Q: What does DFT (PBEsol) give for Cr(Ta) (site 1 of 2) in 6R-TaSe₂ (R3m) (1/8 substitution) (remark: doubtful: the cells may differ in a second way, such as a distortion that only some of them made, so their differences needn't come from the stated change)?
A: The DOS near EF (about ±0.4 eV) is 0.487 states/eV per atom.